DFT-r2SCAN predicts that the (110) surface of LiLaPd6B in F-43m has a work function Φ of 3.73 eV.